DFT results

a-InGaZnO4 model prepared by cooling at 270 K/ps, O atom (neighbours Ga at 1.86 Å (which has 4 O), In at 2.15 Å (6 O), In at 2.35 Å (6 O), In at 2.45 Å (6 O)), quenched, defect-free, sample ID 1, 1 eV broadening applied, energy calibrant: measured ZnO peak
functional: LAK with a full core hole on r2SCAN geometries
remark: not checked against measurements; a learned potential made the glass
maximum cross-section σ_max of the 1st of 5 O K-edge absorption peaks: 1.28 Mb
O K-edge XAS intensity at the top of peak 2 of 5 (as a cross section): 0.73 Mb
O K-edge XANES peak cross-section (peak 3 of 5): 0.62 Mb
O K-edge absorption cross section at the 4th of 5 peaks: 0.43 Mb
O K-edge absorption cross section at the 5th of 5 peaks: 0.43 Mb